Calculated properties

Compound  Symmetry  Theory  Remark  Result
LaNiSiN  P4/nmm, No. 129  DFT-PBEsol  without LO-TO splitting  highest optical phonon frequency at Γ 742 cm⁻¹
Ru2AuAl3  Cmmm, No. 65  DFT-PBEsol  -  lowest optical phonon frequency at Γ (imaginary shown as negative) 104.0 cm⁻¹
Pt4TeS3  Pm, No. 6  r²SCAN+rVV10  -  mean distance between the Pt site and its first-shell neighbors 2.590 Å
Ga2AlP2As  I-4m2, No. 119  TASK  doubtful  m_e* 0.22 m_0